Computed values

| crystal | space group | case | method | remark | result |
|---|---|---|---|---|---|
| MgMoIr2 | P4/mmm | Fe substituting for Mo, 1 in 8 | DFT-HSE06 | - | density of states within about 0.4 eV of the Fermi level 0.382 states/eV per atom; spin polarisation near the Fermi level -1.20 %; net spin moment of the cell 3.126 μB; largest spin moment on one atom 3.585 μB |
| calcite-type TiBO3 | R-3c | Mn substituting for Ti, 1 in 8 | OFR2 | doubtful: it includes the strain energy of another functional's geometry | substitution energy 1.7 eV |
| Pt2Cu | R-3m | - | PET-OMAD-S (machine-learned potential) | - | volume 14 Å³/atom |
| D024 ZrPd3(10-11) slab | P6_3/mmc, No. 194 | 9.7-Å-thick slab | DFT-r2SCAN | - | theoretical band gap 0.0 eV |
| IrRh2Al4 | Cmmm, No. 65 | - | PBEsol+DMFT | - | largest lasting moment of a d shell in the paramagnet 0.024 μB; largest instantaneous moment of a d shell 1.114 μB; mass enhancement of the quasiparticles 1.035 |
| Rh5GaS8 | F222 | neutral H interstitial, 28-atom cell, from the pure elements | DFT-r2SCAN | - | formation energy -0.3 eV |
| TiPtSO3 | Cm | - | DFT-PBEsol | - | volume 12 Å³/atom |
| MoCo3(100) slab | Pmmn, No. 59 | 8.0-Å-thick slab | optB88-vdW | doubtful: it includes the strain energy of another functional's geometry | surface energy 2.9 J/m2 |